Calculated properties

Task: estimate the DFT-r2SCAN result for an H on metal at an O vacancy holding two H (charge 0) in amorphous In-Ga-Zn-O (In:Ga:Zn = 2:3:1) (remark: such values missed their lab check, which had only other elements; a learned potential made the glass; some sites include a lasting rearrangement of the glass).
Answer: avg. absolute ²H QCC (C_Q, 16 sites) 0.073 MHz, ²H quadrupole coupling e²qQ/h (C_Q), smallest magnitude among 16 sites 0.037 MHz, maximum magnitude of the ²H quadrupolar coupling constant C_Q over 16 sites 0.108 MHz and 1σ spread in the magnitude of C_Q(²H) across 16 sites 0.018 MHz

Task: estimate the HISS result for near-interface trivalent germanium (two Ge back bonds, one O back bond), GeO2 on Ge(001) (0.9 Å into the Ge from interface 1, total charge -1, reaction: Ge-H → bare Ge + H in a nearby bond) (remark: one path at one site in one model; a carrier stays in the bands, so the reacting atoms have another charge; not checked against measurements).
Answer: reaction energy 1.54 eV

Task: estimate the DFT-r2SCAN result for an O atom (bonded to 1 Ga and 3 Zn; 2.69 Å from the defect) at interstitial H (charge -1; as H on metal; nearest metals Zn at 1.7 Å, Zn at 1.7 Å, Ga at 3.1 Å, Ga at 3.2 Å and Ga at 3.4 Å) in amorphous Ga-Zn mixed oxide with a molar Ga-to-Zn ratio of 1:1 (remark: such values missed their lab check; a learned potential made the glass; usually not the lowest form at this charge).
Answer: ¹⁷O QCC (C_Q) 3.15 MHz and quadrupolar asymmetry parameter ηQ 0.78

Task: estimate the DLPNO-CCSD(T)/CBS//B3LYP-D4 plus ωB97M-V/SMD solvation result for the aqueous cleavage of the Si-C bond of SiF3-C≡CH (a cluster model of a low-k film, as made or after a plasma) by water (3 additional explicit water molecules, pure water, associative mechanism) (remark: this method missed its lab check).
Answer: effective activation Gibbs energy at 25 °C (maximum rise above the lowest preceding minimum, reactants included) 93.6 kJ mol⁻¹ and log10 of the per-bond transition state theory rate in s⁻¹ at 25 °C in pure H2O -3.6

Q: What does DFT-r2SCAN give for Mg-for-Ni substitution at the Σ5 (310)[001] STGB of fluorite NiSi2 (optimal segregation site, A = 0.92 nm² per solute atom)?
A: The d_min(Mg-Ni) at the Mg solute is 2.39 Å, the d_min(Mg-Si) at the Mg solute is 2.47 Å, the Bader charge of solute Mg is 1.59 e and the V_Voronoi of the Mg solute is 15.9 Å^3.

Task: estimate the rev-vdW-DF2//r2SCAN+rVV10 result for the reaction Cu* + BF3(g) → [1 B in Cu's place, with 1 F adsorbed]* + CuF2(g) at a top Cu atom (originally bonded to 3 O) on clean CuO(111) slab (lateral cell area of 1.39 nm²) (remark: not checked against measurements; its electronic state is in doubt; r2SCAN+rVV10 distorts this crystal's cell).
Answer: reaction energy of the conversion 3.15 eV

Q: What does r2SCAN+rVV10 give for the W monomer at an A step (square microfacet) on Rh(111) (remark: this method missed its lab check on metal adatoms; the adatom is metastable, as it's lower once it enters or rearranges the surface; the slab's magnetism may be an artefact)?
A: The adsorption energy of the adatom attached to the step from the lower terrace, free-atom reference (negative = bound) is -7.850 eV.

Q: What does ωB97M-V/SMD//B3LYP-D4 with 12 explicit outer waters give for the aqueous complexation reaction [Au(C3H4N2)(H2O)3]3+ + C3H4N2 = [Au(C3H4N2)2(H2O)2]3+ + H2O (ligand, in any protonation state: imidazole) (remark: this method missed its lab check; the method's mean absolute error on like measurements is 2.5 log units)?
A: The base-10 logarithm of the binding constant K at 25 °C is 11.3 and the ΔG° of reaction at 25 °C is -64.4 kJ mol⁻¹.

Q: What does r2SCAN+rVV10 give for the band of the O-H stretch of hydrogen-bonded OH bonded to Hf (one mode per cell) at the reacting site before the step O-H* + O-Hf(OH)3* → (O)2Hf(OH)2* + H2O (earlier: HfCl4 binds at O-H and loses Cl as HCl, then H2O replaces the grafted group's Cl with OH, releasing HCl (three times)) on amorphous SiO2 with 4.1 OH/nm² (lateral cell size 1.5 nm²) (remark: such values missed their lab check in r2SCAN+rVV10; one small patch, and a learned potential made the glass)?
A: The band position (harmonic approximation) is 3777 cm⁻¹ and the harmonic wavenumber after deuteration (H → D) is 2751 cm⁻¹.

Task: estimate the DFT-HSE06 result for interstitial C near the interface of SiO2 on 4H-SiC(11-20) (0.7 Å into the amorphous SiO2 from interface 2, bonded to 1 C + 1 O at charge +2, bonded to 1 O + 2 Si at charge -2) (remark: one site in one model; the defect moves or rebonds away from this site; its depth differs with its charge).
Answer: net spin moment, q = -2 0.00 Bohr magnetons, shortest interatomic distance from the C atom to a bonded neighbour, O, charge state -2 1.208 Å and intrinsic atomic orbital (IAO) partial charge of C in charge state -2 -0.12 e

Q: What does PW6B95-D3(BJ)//ωB97X-D3(BJ) give for Nb(N(CH3)2)5 + Si2H6 → Nb(N(CH3)2)4(SiH3) + SiH3N(CH3)2 (silylation, gas phase) (remark: not checked against measurements)?
A: The activation enthalpy ΔH‡ at 298 K for the singlet pathway from isolated reactants is 80.3 kJ mol⁻¹.

Q: What does RPBE//r2SCAN+rVV10 give for the reaction Ni(tfac)* + Htfac(g) → Ni(tfac)2* + H* (on O) (tfac = trifluoroacetylacetonate) at a top Ni atom (originally bonded to 5 O) on clean NiO(100) slab (lateral cell area of 1.38 nm²) (remark: not checked against measurements; crowded by its periodic images)?
A: The ΔE_uptake of the ligand is 0.05 eV.

Q: What does PBEsol on HSE06 geometries give for the point defect W_Hf in HfZrO4 (Pc, monoclinic) (polar orthorhombic phase, Hf and Zr in alternate (001) planes, charge -1, spin 3/2, about C1 symmetry, nucleus: Zr with 7 O at 2.05 to 2.24 Å, 3.41 Å from the atom with the most spin) (remark: hardly checked against measurements for such a metal; the isotropic part is numerically unsure by about 3 MHz; the isotropic part lacks core polarization)?
A: The ⁹¹Zr isotropic hyperfine coupling constant is -6.20 MHz.

Q: What does HSE06 on r2SCAN+rVV10 geometries give for t-phase ZrO2 (P42/nmc) with 6.25% Ga (cation-site basis) and 1.56% compensating O vacancies (O-site basis) (in-plane cell vectors of the polar phase's (111) plane scaled by +3% biaxial strain, own orientation of lowest energy, one special quasi-random Zr30Ga2O63 cell) (remark: the same calculation in r2SCAN+rVV10 missed its lab check; the polar phase is strongly distorted; the tetragonal cell is distorted, and is tetragonal only on average)?
A: The relative energy with respect to the ferroelectric Pca2_1 film is -3.2 meV per formula unit.

Q: What does PBEsol + non-self-consistent spin-orbit coupling on rescaled r2SCAN geometries give for a freestanding 0.47 nm (112) film of Al3Hf (I4/mmm, tetragonal) (D0_22, 2 atomic layers thick, T = 300 K, transport along [11-1]) (remark: not checked against measurements)?
A: The Sharvin conductance per unit width is 2.12 G₀/nm, the ballistic conductance per unit cross-sectional area is 0.351 ×10¹⁵ S/m², the bulk-normalized ballistic conductance per area is 0.732 and the σ/σ_bulk (same constant τ) is 0.643.

Q: What does HSE06 ΔSCF on r2SCAN+rVV10 geometries give for a Mo atom (in Cl2MoO2; bonded to 2 O and 2 Cl, and to Cl of the surface) of reacted MoO2Cl2 (turned into Cl3MoO2 (with Cl from the slab, on Si)) on Si0.5Ge0.5(100)(2×1) surface with one chlorine atom bonded to each end of every dimer (θ = 0.82 nm⁻²) (remark: its lab check passed, but had no case like this; one random arrangement of the alloy; its calibration, in a metal, may not carry over; other products may be lower; less sure, as electrons probably drifted into a level that the hole pulls down; functionals disagree widely; less sure for a transition metal in a compound)?
A: The Mo 3d5/2 binding energy (referenced to the vacuum level of the adsorbate-free surface, calibrated to one measured line) is 237.80 eV.

Task: estimate the r2SCAN+rVV10 result for a short-circuited metal-ferroelectric-metal capacitor with (001)-oriented Pca21 Hf0.5Zr0.5O2 and RuAl(110) electrodes (8 cation planes thick, ordered alloy, CsCl-type RuAl strained to fit the film, abrupt single-domain model, polarization counted from cubic fluorite, with 1/2 O added and 1/2 H added for each outermost cation at its top interface, polarized toward the top interface, planes counted from the interface that the polarization points away from) (remark: not checked against measurements).
Answer: cation–anion polar displacement along the film normal in cation plane 2 0.29 Å, cation–anion polar displacement along the film normal in cation plane 3 0.30 Å, cation–anion polar displacement along the film normal in cation plane 4 0.30 Å, cation–anion polar displacement along the film normal in cation plane 5 0.30 Å, cation–anion polar displacement along the film normal in cation plane 6 0.30 Å and cation–anion polar displacement along the film normal in cation plane 7 0.30 Å

Q: What does rev-vdW-DF2 give for gaseous Ru(C8H10)(acac)2 (C8H10 has SMILES C1=CC2C=CC1CC2) (from the crystal with space group P21, 8 formula units per primitive cell)?
A: The dipole moment μ is 0.79 D, the mean distance between bonded ruthenium and oxygen atoms is 2.069 Å and the mean distance between bonded ruthenium and carbon atoms is 2.180 Å.

Q: What does r2SCAN on r2SCAN+rVV10 geometries give for an unsupported ultrathin film of rutile-phase SnO2 (P42/mnm) consisting of 6 cation planes parallel to (110) (p(2×1), clean surfaces, 2 Ga on Sn sites plus 1 O vacancy per 43 Å², dopants one cation layer below the surface) (remark: the same calculation in r2SCAN+rVV10 missed its lab check)?
A: The Ga segregation energy relative to the film center, negative when favorable is 0.039 eV per Ga.

Q: What does DFT-r2SCAN give for an H on metal at an O vacancy holding one H (charge -1; with two electrons trapped on metals) in amorphous In-Ga-Zn-O (In:Ga:Zn = 2:1:3) (remark: such values missed their lab check, which had only other elements; a learned potential made the glass; most sites may ionize in a larger cell; some sites aren't minima in HSE06; some sites include a lasting rearrangement of the glass; most sites are probably less stable than at charge +1)?
A: The size of the quadrupole coupling C_Q of ²H, mean over the 5 sites where it's bonded to 2 Zn is 0.050 MHz.

Task: estimate the r2SCAN+rVV10 result for freestanding 1T-HfS2 monolayer with one Ag adatom (remark: depends on the cell's size; not checked against measurements).
Answer: neutral defect formation energy referenced to fcc Ag 1.68 eV

Q: What does PBEsol ΔSCF on r2SCAN+rVV10 geometries give for an N atom (in NO2; bonded to 2 O) of reacted HNO3 (split into NO2 (on Cu) and OH (on Cu)) on bare Cu(111) (coverage 1.14 per nm²) (remark: not checked against measurements; other products may be lower)?
A: The N 1s BE shift from N with 3 bonded O neighbors in HNO3 vapor (WF of the adsorbate-free surface added) is -8.64 eV.

Q: What does DFT-HSE06 give for an O atom (bonded to 3 Al at 1.77 to 1.87 Å; 2.7 Å from the defect's centre; 2.2 Å into the amorphous Al2O3 from the interface) at an O vacancy with added F (charge +1; 0.9 Å into the amorphous Al2O3 from the interface) in a stack of Al2O3 on As-terminated In0.5Ga0.5As(001) (remark: one small model of the interface; the alloy is an ordered stand-in)?
A: The IAO-derived net atomic charge q(O) in the ground state is -0.89 e.

Task: estimate the optB88-vdW on rev-vdW-DF2 geometries result for an ordered monolayer of the carboxylic acid C12H22O2 (R-COOH → RCOO* + ½ H2, R = undec-10-enyl) on adsorbate-free RuAl(110) (remark: this kind of calculation missed its lab check; r2SCAN+rVV10's magnetism here may be an artefact).
Answer: surface coverage that minimizes the energy per molecule (out of 3.19, 3.99 and 5.32) 5.32 molecules/nm²

Q: What does DFT-HSE06 give for the point defect Cr_Zn in zinc-blende ZnS (chemical potentials referenced to the elemental phases) (remark: a hybrid suits this metal reservoir poorly; not checked against measurements)?
A: The formation energy (EF = Eg/2) is 0.67 eV, the equilibrium charge state for a mid-gap Fermi level is 0.00 e, the formation energy in the +1 charge state with the Fermi level at the valence band maximum is -0.22 eV, the formation energy in the 0 charge state with the Fermi level at the valence band maximum is 0.67 eV and the formation energy in the -1 charge state with the Fermi level at the valence band maximum is 3.35 eV.

Q: What does harmonic transition-state theory on r2SCAN+rVV10//rev-vdW-DF2 give for Co(CH2CHCH2)(CO)3* → Co(CO)3* + CH2CHCH2* on the (100) face of CoSi, Co/Si-terminated, with 2.6 CH2CHCH2 nm⁻² preadsorbed (simulation cell of 1.56 nm² in the surface plane) (remark: the same calculation in rev-vdW-DF2 missed its lab check on clean surfaces' barriers; any barrier to entering the layer is left out; the slab's lower magnetic state isn't used; may be too fast, as any rise to the separated fragments isn't counted)?
A: The log10(sr) at 300 °C, with sr the reactive sticking coefficient without blocking by the layer is -1.4.

Task: estimate the RPBE on r2SCAN geometries result for Na diffusing by the vacancy mechanism in IrAl (Pm-3m, cubic) (substitutional on the Al site, paired with V_Al) (remark: not checked against measurements; an upper bound; activation energies built on it missed their lab check).
Answer: migration energy for three-dimensional diffusion 2.18 eV and highest transition-state energy among the impurity hops, referenced to the ground-state impurity–vacancy complex 2.12 eV

Task: estimate the DFT (LDA) result for Ge- and Sn-codoped o-ZrO2 (Pca2₁), Ge at 6.25% and Sn at 6.25% of the cation sublattice (fully relaxed (zero stress), one Zr28Ge2Sn2O64 SQS realization, single ferroelectric domain, Voigt axes 1 ∥ long lattice vector and 3 ∥ P counted from fluorite) (remark: not checked against measurements).
Answer: e33 piezoelectric coefficient -2.37 C/m², e31 piezoelectric coefficient -2.27 C/m², e32 piezoelectric coefficient -2.32 C/m², e15 piezoelectric coefficient -0.28 C/m² and e24 piezoelectric coefficient 0.98 C/m²

Q: What does DFT-r2SCAN give for N on Si's site with added H near the interface of nitrided SiO2 on Si(001) (in the silicon, 2.6 Å away from interface 1) (remark: one site in one model; one charge is only metastable; the passivant doesn't stay bonded at the defect; includes a wider rearrangement of the stack; the same calculation in HSE06 missed its lab check)?
A: The (+2/+1) charge transition level above the Si VBM is -0.25 eV.

Q: What does DFT-HSE06 give for the point defect W_i in luzonite Ga3AlAs4 (P-43m, cubic) (chemically ordered alloy) (remark: a lower state may be missing; this method missed its lab check on levels)?
A: The PL FWHM (300 K, hole capture, initial charge 0) is 0.21 eV.

Q: What does G₀W₀@r2SCAN + r2SCAN relaxation energies give for the point defect Ce_Mg in MgZnO2 (Pmc2_1, orthorhombic) (chemically ordered alloy) (remark: less sure for a partly filled d or f shell; an unsure finite-size correction; the host's gap may be too narrow; a doubtful quasiparticle; not converged with the cell's size; not checked against measurements)?
A: The (+2/+1) charge transition level above the VBM is 2.06 eV.

Task: estimate the DFT-r2SCAN result for La diffusing by the vacancy mechanism in Mo (Im-3m, cubic) (substitutional on the Mo site, paired with V_Mo).
Answer: Bader charge on La in the most stable configuration 0.68 e, La magnetic moment in the lowest-energy configuration 0 Bohr magnetons, ground-state relaxation volume 3.4 Å^3 and nearest lanthanum-molybdenum separation in the lowest-energy state 2.77 Å